Computed values

formula & symmetry & case & theory & remark & result \\
\hline
AlCuPt$_{2}$ & I-4m2 & - & PET-MAD-S 1.6 (machine-learned potential) & - & wavenumber of the lowest-lying optical phonon at the Brillouin zone centre (negative if imaginary) 103.6 cm-1 \\
Sn$_{2}$CGe & P-4m2 & - & PET-OMat-S (machine-learned potential) & - & Hill shear modulus 30.96 GPa; aggregate Young's modulus Y (VRH) 80.26 GPa; elastic stiffness constant C$_{11}$ 102.9 GPa; elastic stiffness constant C$_{12}$ 47.74 GPa; elastic stiffness constant C$_{13}$ 49.89 GPa; elastic stiffness constant C$_{33}$ 90.62 GPa \\
Zn$_{3}$SiO$_{5}$ & P4/nmm & -1% equibiaxial strain in (001) & LDA & doubtful & m$_{h}$* (harmonic average over directions) 1.408 mₑ \\
BiSc$_{3}$O$_{6}$ & R-3 & R3-type order, 12% pairs of dissimilar atoms & LAK & doubtful: it includes the strain energy of another functional's geometry & E$_{f}$ -3.2 eV atom⁻¹ \\